Calculated properties

With PET-MAD-S 1.6 (machine-learned potential), we obtain for Hf(Zr) in ZrCuSiAs (P4/nmm) (1 of 8 replaced) a ΔE_sub of 0.39 eV.

With HSE06@PBE, we obtain for lithium digermanate (Li2Ge2O5) (Ccc2) a theoretical Eg of 5.42 eV.

With r2SCAN+D3(BJ)-ATM+SOC, we obtain for V(Se)[0] in ordered WS1.5Se0.5 (P3m1) (24-atom simulation cell) a theoretical largest energy gap near the Fermi level of 0.396 eV and a theoretical energy gap between occupied and unoccupied states of 0.396 eV.

Calculations on C substituting for N in Zr2N (P42/mnm) (1 in 8) with GGA-PBEsol yield a unit cell dimension a of 5.379 Å, a lattice constant c of 3.288 Å, a mean distance between the dopant and its 6 nearest neighbours of 2.278 Å and a relative change in volume per atom of 0.732 %.

Calculations on N(O) (next to 2 Nb) in ZrNbO4 (P-4m2) (1 of 16 replaced) with PW91 (remark: doubtful) yield a density of states within about 0.4 eV of the Fermi energy of 0.409 states/eV per atom.

Calculations on pyrochlore lanthanum dititanate with PW91 yield a formation energy from the elements of -3.40 eV/atom.

Calculations on the (10-10) surface of TiCrP (P-62m) (22.2 Å film) with r²SCAN (remark: doubtful: it includes the strain energy of another functional's geometry) yield a surface energy γ of 2.65 J m-2.

With SevenNet-l3i5 (machine-learned potential), we obtain for LiBiHf2O6 (R3) an arithmetic mean of the Voigt and Reuss shear moduli of 52.33 GPa, a Young's modulus (Voigt–Reuss–Hill average) of 134.3 GPa, an elastic stiffness c11 of 187.1 GPa, an elastic stiffness c12 of 76.34 GPa, an elastic stiffness c13 of 60.82 GPa and an elastic stiffness c33 of 164.4 GPa.